* TaN(001)/a-SiO2/TaN(001) (+4.0 O/nm²), interstitial O (3.3 Å into the electrode from the electrode's outer plane; nearest its centre are O at 0.0 Å, Ta at 2.0 Å and Ta at 2.0 Å) in a stack: PBEsol on r2SCAN geometries (remark: atoms' shifts narrowly missed their lab check; one small model of the interface; includes a wider rearrangement of the stack) defect-induced ΔEB(N 1s) (initial state, one atom 2.4 Å from the defect center, highest of 3 distinct values there) -0.59 eV, defect-induced initial-state N 1s core-level shift for one atom 3.2 Å from the defect center -1.34 eV, defect-induced initial-state N 1s core-level shift for one atom 3.4 Å from the defect center -0.06 eV, initial-state Ta 4f core-level shift (CLS) in binding energy due to the defect for a single atom at 3.4 Å from its centre (lower in value of 2 inequivalent sites there) -0.31 eV, average initial-state Ta 4f BE shift due to the defect for the 2 atoms in the higher-valued of 2 groups 3.4 Å from its center -0.11 eV, defect-induced initial-state N 1s core-level shift for one atom 3.5 Å from the defect center 0.23 eV